## Ba-Rh compound BaRh2 (Fd-3m, no. 227)
r2SCAN meta-GGA results
wavelength (dip in reflectance): 430 nm
reflectance (dip in reflectance): 39 %

## Ba-Ca-In-Sn compound BaCaIn2Sn2 (P-3m1, no. 164)
r2SCAN meta-GGA results
wavelength (dip in reflectance): 660 nm
reflectance (dip in reflectance): 39 %

## Bi2O5B (Cmc21, no. 36)
r2SCAN meta-GGA results
wavelength (dip in reflectance): 610 nm
reflectance (dip in reflectance): 10 %

## Ag3TeSe (R32)
r2SCAN meta-GGA results
wavelength (dip in reflectance): 490 nm
reflectance (dip in reflectance): 27 %

## TiSnS4 (titanium tin sulfide) (P2/m, no. 10)
r2SCAN+rVV10 results
wavelength (dip in reflectance): 420 nm
reflectance (dip in reflectance): 26 %

## Ti-Ta-Ru compound Ti3TaRu2 (P4/mmm, no. 123)
r2SCAN meta-GGA results
wavelength (dip in reflectance): 490 nm
reflectance (dip in reflectance): 54 %

## Y6GeTe5 (C2/m, no. 12)
r2SCAN+rVV10 results
wavelength (dip in reflectance): 700 nm
reflectance (dip in reflectance): 15 %

## Zr5CN4 (R-3m, no. 166)
r2SCAN meta-GGA results
wavelength (dip in reflectance): 400 nm
reflectance (dip in reflectance): 11 %